Computed values

compound	space group	theory	volume [A^3/atom]
CoPdSi	P6₃/mmc	r2SCAN	12